| compound | system | theory | remark | result |
|---|---|---|---|---|
| β-Si3N4 | C incorporated on the Si sublattice complexed with B incorporated on the Si sublattice, charge 0, spin 1/2, about C1 symmetry, nucleus: N with 3 Si at 1.73 Å, 2.8 Å from the atom with the most spin | r2SCAN on HSE06 geometries | in a test radical the isotropic part was over 25% off the all-electron value | isotropic hyperfine parameter A_iso of ¹⁴N 1.52 MHz; ¹⁴N dipolar HFCC A_dip (A∥ = A_iso + 2A_dip) 1.20 MHz |
| sinoite (Si2N2O) | Zn incorporated on the Si sublattice, charge -1, spin 1/2, about C1 symmetry, nucleus: N with 2 Si at 1.73 Å and 1 Zn at 2.03 Å, with the most spin | PBEsol on HSE06 geometries | - | isotropic hyperfine parameter A_iso of ¹⁴N 13.1 MHz; ¹⁴N dipolar HFCC A_dip (A∥ = A_iso + 2A_dip) 24.7 MHz; CQ(¹⁴N) 2.66 MHz; Voronoi spin population of the atom 0.533 electrons |